Simulation summary

| Crystal | Space group | Case | Theory | Remark | Result |
|---|---|---|---|---|---|
| sapphire (aluminum oxide) | - | H on the O site, charge state -2, 1 unpaired electron, off-center H, resembling a vacancy-interstitial pair, phonon-carrier scattering neglected, defect concentration 1×10²⁰ cm⁻³, directionally averaged | PBEsol (partly with r2SCAN force constants) + T-matrix and Boltzmann transport | the same calculation in r2SCAN missed its lab check on dopants that give free carriers; the defect's scattering is probably a little low; leaves out scattering by the defect's spin or reorientation | LTC at 300 K with the defect modelled solely by changes in interatomic force constants 22.4 W/mK |
| HF2⁻-induced Si–Si cleavage of SiF3-SiH2SiH3 in water (cluster model for Si) | - | 3 additional explicit water molecules, 1 M etchant, associative mechanism | ωB97M-V/SMD//B3LYP-D4 | this method missed its lab check; no saddle was found, so a constrained structure stands in for it | ΔG‡(TS1) vs. separated reactants (Si–F formation, 25 °C) 25.6 kJ mol⁻¹ |
| rhodium metal | Fm-3m | random substitution of rhodium by vanadium, 12.0 defects per 100 lattice sites | r2SCAN on PBEsol geometries | - | approximate percentage of the projected density of states at E_F on Rh atoms 90 %; approximate percentage of the projected density of states at E_F on V atoms 10 % |
| α-cristobalite SiO2(101) with 4.9 single silanols per nm² | - | band of the Si-O stretch of OH bonded to Hf and Si (one mode per cell) at the reacting site after the step O-HfI3* + H2S → O-HfI2(SH)* + HI (earlier: HfI4 binds at O-H and loses I as HI), 1.6 nm² cell | DFT (PBEsol) | the product may have lower forms | bond length averaged over the stretching bonds 1.689 Å |
| amorphous oxide with a metal composition of In:Ga:Zn = 4:1:1 | - | In atom (bonded to 5 O; 2.87 Å from the defect) at interstitial H (charge +1; as a hydroxyl; nearest metals Zn at 2.4 Å, Ga at 2.5 Å, In at 2.6 Å, In at 2.8 Å and In at 2.9 Å) | r2SCAN meta-GGA | not checked against measurements; a learned potential made the glass; without the cell's charged background, about 0.2 eV higher per unit of positive charge; with the core hole its sign may differ | initial-state In 1s core-level shift (CLS) from the mean In binding energy in the defect-free film 0.14 eV; In 1s BE shift (initial state only, same atom, defective minus pristine) 0.08 eV |
| Ta transport along the (11-21)/[1-100] symmetric tilt grain boundary in hexagonal close-packed Ru | - | - | r2SCAN meta-GGA | this method missed its lab check | ΔE_sub of Ta relative to the most stable Ta state there 0.00 eV; substitutional tantalum–ruthenium vacancy pair energy relative to the most stable tantalum state there 1.66 eV |
| interstitial H near the interface of SiO2 on relaxed Si0.75Ge0.25(001) | - | 8.6 Å into the Si0.75Ge0.25 from interface 1, bonded to 2 Si at charge +1, bonded to 1 Si at charge -1, Fermi level at the VBM of Si0.75Ge0.25, against H2 molecules | r2SCAN meta-GGA | one site in one model; its depth differs with its charge; not checked against measurements | formation energy for a defect charge of -1 1.79 eV |
| B_Si near the interface of SiO2 with the polar (0001) and (000-1) faces of 4H-SiC | - | in 4H-SiC at a depth of 1.5 Å from its C-face (000-1) interface with SiO2 (no. 2), 4 C in the site's first shell | HISS | one site in one model; the same calculation in HSE06 missed its lab check | effective Hubbard correlation energy U of the defect at charge 0 0.52 eV |
| antipolar orthorhombic (Pbca) HfO2 with Se on 1.56% of the anion sites | - | no external stress, supercell composition Hf32O63Se | HSE06 on r2SCAN+rVV10 geometries | not checked against measurements | energy relative to the polar o-phase (Pca2_1) -15.6 meV per formula unit |
| a free-standing (001) film of 6 cation layers cut from antipolar orthorhombic (Pbca) Hf0.5Zr0.5O2 | - | indexed on a 10.0 × 5.2 × 5.1 Å cell, Hf and Zr in alternate planes, bare, doped with 1 Si for Hf per 53 Å² cell, dopants in the middle layers | PBEsol on r2SCAN+rVV10 geometries | not checked against measurements | E_sol (α-cristobalite in, m-HfO2 out) 1.856 eV per Si; magnitude of the dopant-induced change in the vacuum potential step across the slab 0.03 eV |
| amorphous Ga2O3 | - | O atom (bonded to 3 Ga; 3.41 Å from the defect) at interstitial H (charge +1; as a hydroxyl; nearest metals Ga at 2.4 Å, Ga at 2.5 Å, Ga at 2.5 Å, Ga at 2.6 Å and Ga at 3.0 Å) | LAK on r2SCAN geometries | such values missed their lab check; a learned potential made the glass | ¹⁷O quadrupole coupling C_Q (eQV_zz/h) 4.91 MHz |
| amorphous oxide with a metal composition of In:Ga:Zn = 1:4:1 | - | O atom (neighbours Ga at 1.83 Å (which has 4 O), Ga at 1.97 Å (5 O), In at 2.16 Å (5 O); 3.82 Å from the defect) at an O vacancy (charge 0; the missing O was bonded to 1 Ga and 2 Zn; nearest metals Zn at 1.5 Å, Ga at 1.7 Å, Zn at 1.9 Å, Ga at 3.2 Å and In at 3.6 Å) | r2SCAN meta-GGA | not checked against measurements; a learned potential made the glass; includes a lasting rearrangement of the glass; with the core hole its sign may differ | initial-state O 1s core-level shift (CLS) from the mean O binding energy in the defect-free film -0.20 eV; O 1s BE shift (initial state only, same atom, defective minus pristine) -0.67 eV |
| gas-phase dissociative ionization e⁻ + Mg(NHMe)(NEtMe) → Mg(NHMe)⁺ + NEtMe + 2 e⁻ | - | - | ωB97M-V//ωB97X-D3(BJ) | not checked against measurements | thermochemical onset at 0 K 9.91 eV |
| a-InGaZnO4 terminated by OH at an areal density of 6.9 nm⁻² | - | band of the antisymmetric deformation of SiH3 bonded to O (mixed with the umbrella of SiH3 bonded to O; Si-O stretch of O bonded to Ga and Si; the higher in wavenumber of 2 such; one mode per cell) at the reacting site before the step O-SiH3* + H2O → O-SiH2(OH)* + H2 (earlier: SiH3(NiPr2) binds at O-H and loses NiPr2 as HNiPr2), cell area 1.2 nm² | rev-vdW-DF2 | not checked against measurements; one small patch, and a learned potential made the glass | out-of-plane IR intensity per cell 6.4 km/mol |
| β-silicon nitride | - | C on the Si site neighboring Ti on the Si site, total magnetic moment 0 μB for q = 0 and 1 μB for q = -1, metastable configuration at q = -1 | HSE06 hybrid DFT | such barriers missed their lab check, and real ones can be far lower | classical e⁻ capture barrier (CCD curve crossing, q_initial = 0) 0.85 eV; Marcus barrier for electron capture in charge state 0 0.73 eV; Marcus barrier height for hole trapping at the defect with charge -1 2.46 eV |
| aqueous cleavage of the Ge-O bond of Ge(GeH3)3-OH (a cluster model of germanium) by HF2⁻ | - | 3 additional explicit water molecules, 1 M etchant, associative mechanism | LC-ωPBE-D3(BJ)/SMD//B3LYP-D4 | this method missed its lab check | relative free energy ΔG of the adduct IM1 at 25 °C (separated reactants taken as zero) 43.7 kJ mol⁻¹; Gibbs free energy of the second intermediate (adduct) relative to the separated reactants at 25 °C 30.6 kJ mol⁻¹ |
| hydroxylated (-111) surface of monoclinic HfO2 with 2.3 terminal OH/nm² and 2.3 bridging OH/nm² | - | band of the bend of OH bonded to two Hf (the 2nd highest in wavenumber of 7 such; one mode per cell) at the reacting site before the step O-H* + O-Hf(OH)3* → (O)2Hf(OH)2* + H2O (earlier: HfCl4 binds at O-H and loses Cl as HCl, then H2O replaces the grafted group's Cl with OH, releasing HCl (three times)), cell area 1.3 nm² | rev-vdW-DF2 | such values missed their lab check in r2SCAN+rVV10 | harmonic frequency 962 cm⁻¹ |
| the reaction Ru(tmm)(CO)3* → Ru(CH2C(CH)CH2)(CO)3* + H* on Al-terminated RuAl(100) precovered with 14.9 Al per nm² | - | 1.61 nm² cell, tmm: trimethylenemethane | harmonic transition-state theory on rev-vdW-DF2 | this method missed its lab check on clean surfaces' barriers; the surface itself rearranges; the layer is metastable; a lower path, on which other bonds change too, may exist; may be too fast, as any rise to the separated fragments isn't counted | reactive sticking coefficient at 300 °C (log10) -2.2 |
| OsAl | Pm-3m | Br trapped at a vacancy of Os, Br next to 8 Al and 6 Os, including the vacancy's formation, Br taken from HBr with release of H2, removed Os referred to the pure element | r2SCAN+rVV10 on rescaled r2SCAN geometries | not checked against measurements | heat of solution without zero-point correction 4.07 eV; energy of dissolution (r2SCAN ZPVE included) 4.06 eV |
| a-Ga-Zn-O (cation ratio Ga:Zn = 1:1) | - | O atom (bonded to 1 Ga and 2 Zn; 2.93 Å from the defect) at an O vacancy holding one H (charge -1; as H on metal; the missing O was bonded to 2 Ga and 1 Zn; nearest metals Zn at 1.7 Å, Ga at 1.9 Å, Zn at 2.5 Å, Zn at 3.0 Å and Ga at 3.1 Å) | r2SCAN meta-GGA | such values missed their lab check; a learned potential made the glass; metals trap two of the electrons; includes a lasting rearrangement of the glass; the sign means little, as η is near 1 | ¹⁷O quadrupole coupling C_Q (eQV_zz/h) 4.34 MHz; quadrupolar asymmetry 0.94 |
| H3PO4-assisted hydrolysis of the B-O bond in B(OH)F-OSi(OH)3 (a borosilicate glass cluster model) in aqueous solution | - | associative pathway, second alternative to the lowest one located, 3 additional explicit waters, etchant concentration 1 mol/L | ωB97M-V/C-PCM//B3LYP-D4 | this method missed its lab check | Δ‡G at 25 °C (greatest increase from the reactants or any preceding local minimum) 66.8 kJ mol⁻¹ |
| polar orthorhombic (Pca21) Hf0.5Zr0.5O2 with Al on 6.25% of the cation sites and H on 3.12% of the anion sites | - | stress-free, one quasi-random Hf15Zr15Al2O62H2 cell | r2SCAN meta-GGA | not checked against measurements | a-axis length 5.270 Å; b-axis lattice constant 5.023 Å; unit-cell parameter c 5.051 Å |
| wurtzite gallium(III) nitride | P63mc | Rh at an interstitial site, charge +1, spin 1, about C3v symmetry, nucleus: N with 4 Ga at 1.94 to 1.95 Å, 5.52 Å from the atom with the most spin, mean of 3 alike | HSE06 hybrid DFT | - | ¹⁴N isotropic hyperfine coupling constant 1.20 MHz; dipolar hyperfine coupling T of ¹⁴N (A∥ = A_iso + 2T) 0.18 MHz; C_Q(¹⁴N) 0.05 MHz; spin density integrated over the atom's Voronoi cell 0.007 electrons; N_s↑ − N_s↓ in the atom's PAW sphere 0.001 electrons; p-orbital spin population in the atom's PAW sphere 0.004 electrons |
| cubic STO | Pm-3m | Mn on the Sr site | HSE06 hybrid DFT | the carriers may be the host's own; a charge may not be stable; this method missed its lab check | maximum stable charge state 3 e |